DFT results

* reaction Rh(CO)* → Rh* + CO* on Si-terminated MnP-type RhSi(011) (axes b < a < c): optB88-vdW//rev-vdW-DF2 (remark: this method puts whole depositions too far uphill) energy of reaction with all species adsorbed separately 0.84 eV
* atomic bromine overlayer on the molybdenum (110) surface, cell cross-section 1.12 nm^2: optB88-vdW//rev-vdW-DF2 E_form per adsorbate (mean, 0.9 nm⁻², Br₂(g) reference) -2.80 eV, E_form per adsorbate (mean, 1.8 nm⁻², Br₂(g) reference) -2.83 eV, E_form per adsorbate (mean, 3.6 nm⁻², Br₂(g) reference) -2.84 eV, E_form per adsorbate (mean, 5.3 nm⁻², Br₂(g) reference) -2.78 eV, E_form per adsorbate (mean, 6.2 nm⁻², Br₂(g) reference) -2.69 eV, E_form per adsorbate (mean, 7.1 nm⁻², Br₂(g) reference) -2.67 eV
* amorphous SiO₂ slab with an areal density of 4.1 OH per nm², etch step (*O)3Si(OH) + HCl(g) → (*O)3SiCl + H2O(g) (HCl replacing OH), Si site with initial Si–O bond lengths of 1.59, 1.61, 1.64 and 1.65 Å, cell area 1.45 nm²: r²SCAN+rVV10 (remark: one patch of a glass that a learned potential made; one site of one small amorphous model; the surface is metastable, as it has a lower form) zero-point correction to the activation barrier from the adsorbed state 0.08 eV, zero-point correction to the apparent activation barrier, measured from the separated reactants 0.13 eV, zero-point energy contribution to the adsorption energy prior to reaction 0.06 eV, reaction ZPE change, ΔZPE_rxn (separated products minus separated reactants) 0.03 eV
* otherwise Cl-covered Si(001)-2×1, reaction SiCl4(g) → SiCl3* + Cl* (dissociative adsorption) at the two atoms of one dimer (bare Si and bare Si), 2.36 nm² cell: r²SCAN+rVV10 zero-point energy correction to the activation barrier from the adsorbed state 0.00 eV, zero-point energy of the transition state relative to that of the isolated reactants 0.01 eV, zero-point vibrational energy (ZPVE) correction to the adsorption energy prior to reaction 0.01 eV, zero-point correction to the reaction energy (from the separated reactants to the product) 0.04 eV
* single Mo adatom on the Ru_0.75Ag_0.25 top layer of Ru(0001): transition-state theory on RPBE with PBEsol's prefactor (remark: not checked against measurements; the added element's arrangement is assumed; the prefactor is assumed, and may be tenfold off) rate constant kex(25 °C) per path for exchange with a surface atom 1.3e-17 s⁻¹, rate constant kex(100 °C) per path for exchange with a surface atom 1e-11 s⁻¹, rate constant kex(250 °C) per path for exchange with a surface atom 5.6e-05 s⁻¹, rate constant kex(400 °C) per path for exchange with a surface atom 0.31 s⁻¹
* hydroxylated rutile SnO2(110), with 4.7 terminal OH and 4.7 bridging OH per nm², after replacing 0.8 OH per nm² by Cl, 1.29 nm² cell: r²SCAN+rVV10 (remark: sensitive to the slab's thickness) mean net atomic charge (Bader) before modification, surface Sn that gains 1 added Cl neighbours 2.60 e, mean net atomic charge (Bader) after modification, surface Sn with 1 added Cl neighbours 2.54 e, starting mean length of the surviving Sn–O back bonds at surface Sn to which 1 added Cl will be bonded 2.078 angstrom, mean Sn–O back-bond length after modification, intact back bonds of surface Sn bonded to 1 added Cl 2.071 angstrom
* Pca2₁ HfO₂ with 3.12% Sr on cation sites, compensated by vacancies on 1.56% of O sites, epitaxial constraint: polar phase (001), biaxial strain 0%, orientation of lowest energy for this phase, 1 SQS, Hf₃₁SrO₆₃: DFT-r2SCAN (remark: not checked against measurements) energy relative to the polar o-phase (Pca2_1) film 0.0 meV per formula unit
* N vacancy near the SiO₂/Si₃N₄ interface, 4.6 Å into the a-Si₃N₄ layer from interface 1, bonded to 3 Si, EF at EV(a-Si₃N₄), reference: N₂ molecules: HISS (remark: one site in one model; not converged with the cell's size; not checked against measurements) formation energy for a defect charge of +2 -0.04 eV, formation energy for a defect charge of +1 0.69 eV, formation energy for a defect charge of -3 17.10 eV
* m-HfO₂ (010) slab in vacuum (P21/c, 6 cation layers), adsorbate: O as peroxide, atoms added per face per cell: 1, cell area: 26 Å²: r²SCAN+rVV10 (remark: not checked against measurements; the k-mesh can miss a band edge) VBM depth below the mean vacuum level of the two faces 8.12 eV, E_vac − E_CBM averaged over both faces 3.81 eV, theoretical band gap (counting any surface states) 4.31 eV
* am-InGaZnO₄, O atom (bonded to 1 In, 1 Ga and 1 Zn; 3.21 Å from the defect) at an O vacancy (charge 0; the missing O was bonded to 3 In; nearest metals In at 1.7 Å, In at 1.8 Å, In at 2.1 Å, Zn at 3.1 Å and In at 3.2 Å): LAK on r²SCAN geometries (remark: such values missed their lab check; a learned potential made the glass) NQCC C_Q for ¹⁷O 4.33 MHz
* bare C54-TiSi2(001), surface Si atom (bonded to 3 Ti, and to C and Co of the adsorbate; 0.2 Å above the adsorbate-free surface's top heavy atom) beside reacted CoCp(CO)2 (split into C5H5Co (on Si and Ti), CO (on Ti) and CO (on Si and Ti)), coverage 0.64 per nm²: RPBE ΔSCF on r²SCAN+rVV10 geometries (remark: its lab check passed, but had no case like this; the thin slab distorts; the surface is metastable, as it has a lower form; other products may be lower) BE(Si 2p3/2) relative to the Fermi edge with single-line experimental calibration 99.28 eV, binding energy offset of the silicon 2p3/2 photoemission peak from the substrate's own peak 0.20 eV
* [Ta(O₂)(OH)₃(H₂O)₂](aq) + H₂O₂(aq) = [Ta(O₂)₂(OH)(H₂O)₃](aq) + H₂O, ligand, in any protonation state: peroxide: r²SCAN-D4/SMD//B3LYP-D4 with 12 explicit outer waters (remark: not checked against measurements, and ωB97M-V/SMD's mean absolute error on binding constants is 1.8 log units) logarithmic equilibrium constant log K at 25 °C 6.2